First-principles data

the reaction Co(acac)3* → Co(acac)2* + acac* on Co/Si-terminated CoSi(100) precovered with 2.6 CH3 per nm² (1.56 nm² cell, acac: acetylacetonate) was studied in harmonic transition-state theory on optB88-vdW//rev-vdW-DF2 (remark: the same calculation in rev-vdW-DF2 missed its lab check on clean surfaces' barriers; the surface itself rearranges; any barrier to entering the layer is left out; DFT didn't follow the whole path; an earlier saddle may be higher; may be too fast, as any rise to the separated fragments isn't counted), where its log10 of the reactive sticking probability at 300 °C, assuming no blocking by the layer equals -0.8. the reactant complex of the gas-phase oxygen transfer Mo(EtCp)2 + N2O → MoO(EtCp)2 + N2 (in the S = 1 spin state) was studied in ωB97M-V//ωB97X-D3(BJ) (remark: not checked against measurements), where its enthalpy change from the free reactants at 298 K equals -9.8 kJ/mol. aqueous-phase Si–O bond scission in the SiO₂ model cluster SiF₃-OSi(OH)₃ by H2O with the assistance of F⁻ (3 extra explicit H2O, [etchant] = 1 M, associative alternative to the lowest pathway found) was studied in LC-ωPBE-D3(BJ)/SMD//B3LYP-D4 (remark: this method missed its lab check; the vibrations don't confirm a saddle), where its Gibbs free energy barrier at 25 °C (largest rise from the reactants or any preceding minimum) equals 53.1 kJ/mol. Within PBEsol at r2SCAN's lattice, B on Ga's site next to interstitial Ga in wurtzite GaN (space group P63mc) (charge +1, Cs symmetry, local vibrational mode: the 2nd highest of 2, in a phonon gap) (remark: its lab check passed, but had no case like this) is found to have a mode frequency (harmonic) of 481 1/cm.